Simulation summary

Within DFT (r2SCAN), AlCoSc [Pnma, orthorhombic] is found to have a states at the Fermi level per eV per atom of its element (Sc 3d) of 0.81, a states at the Fermi level per eV per atom of its element (Co 3d) of 0.73 and a states at the Fermi level per eV per atom of its element (Al 3p) of 0.44.
BaMgS2O8 [R-3, rhombohedral] was studied in DFT (r2SCAN), where its bulk modulus equals 58 GPa.
Within DFT (r2SCAN), Sn-119 Moessbauer spectrometry of Sn2RuTi6 [P-62m, hexagonal] is found to have an isomer shift against CaSnO3 or SnO2 (Sn) of 1.72 mm/s, a quadrupole splitting (Sn) of -1.59 mm/s, a field gradient Vzz (Sn) of 19.1 ×10²¹ V/m² and a field gradient's asymmetry (Sn) of 0.00.
Within DFT (r2SCAN), Sn3Rh2Ba2 [C2/m, monoclinic] is found to have an absorption of a small sphere in water (400 to 700 nm) of 19 μm²/μm³ and an absorption of a small sphere in water (700 to 1350 nm) of 7.6 μm²/μm³.
Within DFT (r2SCAN), In4ScY5 [P4/mmm, tetragonal] is found to have a formation energy of -0.49 eV/atom.
Zr2FeGe2 [C2/m] was studied in DFT (r2SCAN), where its field gradient Vzz (Fe) equals 2.75 ×10²¹ V/m² and its field gradient's asymmetry (Fe) equals 0.53.
Within DFT (r2SCAN), Mo15Ti [Cmmm, orthorhombic] is found to have a states at the Fermi level of 0.48 per eV per atom.
CeLaAsO2 [I4mm, tetragonal] was studied in DFT (r2SCAN), where its mean Bader basin volume (La) equals 19.7 Å³, its mean Bader basin volume (Ce) equals 17.9 Å³, its mean Bader basin volume (As) equals 33.9 Å³ and its mean Bader basin volume (O) equals 12.4 Å³.